{"formula": "SiO2(101) (α-cristobalite, 4.9 single silanols/nm²)", "case": "band of the O-H stretch of weakly hydrogen-bonded OH bonded to Si (the higher in wavenumber of 2 such; 2 modes per cell) at the reacting site before the step O-H* + SiMe3(OEt) → O-SiMe2(OEt)* + CH4, cell area 1.6 nm²", "xc": "r2SCAN+rVV10", "avg. bond length (stretching bonds) [Å]": 0.964, "longitudinal Cartesian force constant between the bonded atoms [eV/Å²]": 48.9, "H···O hydrogen bond distance [Å]": 2.55}